First-principles data

Within r2SCAN, the (110) surface plane of PtCuAl (F-43m) (film thickness 8.2 Å) is found to have a γ_surf of 1.32 J/m2. Within r2SCAN, the (100) surface plane of RhGeTe (Pbca) (film thickness 9.5 Å) is found to have a γ_surf of 1.09 J/m2. Within HSE06, the (001) surface of Y2Pt6Al (C2/m) (12.0 Å film) (remark: doubtful: it includes the strain energy of another functional's geometry) is found to have a γ_surf of 0.85 J/m2. Within r2SCAN, the (100) surface plane of Mg₅La₂Sc (I4/mmm) (film thickness 10.0 Å) (remark: doubtful: the cells may differ in a second way, such as a distortion that only some of them made, so their differences needn't come from the stated change) is found to have a γ_surf of 0.87 J/m2.